Simulation summary

[vdW-DF-cx] Zn6SeS2Te3 in P31m, #157 (remark: doubtful: the gap is so narrow that the bands may be inverted): harmonic average of the effective mass of holes over crystal directions = 0.180 m0
[DFT-r2SCAN] cesium lanthanum lutetium sulfide Cs3La2LuS6 in C2/m, #12: harmonic average of the effective mass of holes over crystal directions = 0.760 m0, enthalpy of mixing ΔH_mix from the R-3m end members CsLuS2 and CsLaS2 = 12.01 meV/atom
[DFT (LDA)] ZrTiSeS5 in Pm: harmonic average of the effective mass of holes over crystal directions = 0.606 m0
[DFT (LDA)] In2AsO5 in P-1, #2: harmonic average of the effective mass of holes over crystal directions = 1.655 m0
[DFT-PBE] Sr3SnHf2O9 in Cmmm (remark: doubtful): harmonic average of the effective mass of holes over crystal directions = 1.183 m0
[DFT (LDA)] Mg2Ag4SiGeTe8 in C2, #5 (remark: doubtful: the gap is so narrow that the bands may be inverted): harmonic average of the effective mass of holes over crystal directions = 0.132 m0
[GLLB-SC] Hf3ZrSe5S3, freestanding sheet: harmonic average of the effective mass of holes over crystal directions = 0.235 m0
[DFT (LDA)] Ga3Al2As3P2 in Cm, #8: harmonic average of the effective mass of holes over crystal directions = 0.198 m0, enthalpy of mixing ΔH_mix from the Cm end members Ga3Al2P5 and Ga3Al2As5 = 8.040 meV/atom
[DFT-PBE] indium gallium aluminum sulfide InGaAl2S6 in R3, #146: harmonic average of the effective mass of holes over crystal directions = 0.664 m0, enthalpy of mixing ΔH_mix from the R3c end members GaAlS3 and InAlS3 = 3.846 meV/atom
[GLLB-SC] portlandite CaH2O2, freestanding sheet, 2 layers: harmonic average of the effective mass of holes over crystal directions = 1.734 m0
[PBE+D3(BJ)] ordered In0.5Ga0.5S in P-3m1, #164, freestanding sheet, 1 layer: harmonic average of the effective mass of holes over crystal directions = 3.483 m0
[r²SCAN+D3(BJ)] ordered SnS0.5Se1.5 in Pc, #7: harmonic average of the effective mass of holes over crystal directions = 1.312 m0
[r²SCAN+rVV10] BiSbTe3 in R3m, sheet, 2 layers: harmonic average of the effective mass of holes over crystal directions = 0.462 m0
[PBE+D3(BJ)] ZnPS3 in C2/m, #12, freestanding sheet, 2 layers: harmonic average of the effective mass of holes over crystal directions = 0.469 m0
[DFT-PBE] potassium rubidium nickel oxide K3RbNi2O4 in Amm2, #38 (remark: doubtful): harmonic average of the effective mass of holes over crystal directions = 1.737 m0
[r²SCAN+rVV10] indium gallium aluminum oxide In2GaAlO6 in R3, #146: harmonic average of the effective mass of holes over crystal directions = 1.677 m0, enthalpy of mixing ΔH_mix from the R3 end members In3AlO6 and Ga3AlO6 = 5.516 meV/atom